Computed values

## ZnInAsTe(11-20) (R3m, no. 160), 4.3 Å thick film
HSEsol+SOC results
theoretical smallest direct gap: 2.472 eV